With r2SCAN, we obtain for ScAgSiSe4 [I-4] a volume of 26.1 A^3/atom.